DFT results

crystal, space group, case, measured, functional, result
Zr2WTi2C5, R-3m, at 16 GPa, -, r²SCAN+D3(BJ)-ATM+SOC, electronic DOS in a window of about ±0.4 eV centered on the Fermi energy 0.222 states/eV per atom
MnFe4Co2Pt, I4/mmm, -, -, r2SCAN, longitudinal acoustic velocity (polycrystalline average) 5.348 km/s; shear sound speed (polycrystalline) 2.912 km/s; Debye temperature ΘD from the average sound velocity 417.0 K
Zr2NbRh2, Immm, -, -, r2SCAN, ΔEf -0.52 eV/atom
Co3Ni2, P4/mmm, -, "Co0.6Ni0.4 (alloy, Fm-3m): saturation moment per atom = 1.33 μB", HSE03, net magnetic moment μ 1.41 μB per atom
Lu3PbC, Pm-3m, -, -, PET-OMat-S (machine-learned potential), K0 86 GPa
Co3PtSe4S4, C2/m, -, -, HSE06, theoretical energy band gap 0.00 eV
Sn5S2Se2Te, R3m, -, -, HSE06, cell parameter a 4.223 angstrom; lattice parameter c 53.16 angstrom; theoretical density 5.723 g/cm3; mean nearest-neighbour distance 2.870 angstrom; min. S–1NN distance 2.795 angstrom; longest S bond length in the first coordination shell 3.117 angstrom
Ti2Sn, P6_3/mmc, +2.4% shear strain between [1-100] and [0001], -, r2SCAN, theoretical energy band gap 0.00 eV
ScNbNi4Al2, P-6m2, -, -, r2SCAN, theoretical density 6.377 g/cm3; mean nearest-neighbour distance 2.472 angstrom; cell parameter a 4.038 angstrom; lattice parameter c 7.865 angstrom; average nearest-neighbor distance at the 8-coordinate Nb site 2.616 angstrom
Y4Ti3O12, R-3, -, -, r2SCAN, hole effective mass (harmonic mean over directions) 1.055 m_0
Mg4LaIn3, P4/mmm, -, -, vdW-DF-C09, mean atomic volume 26.0 A^3/atom
ordered Hf0.5Ti0.5Te2, P2/m, -, -, rVV10, ΔEf -0.70 eV/atom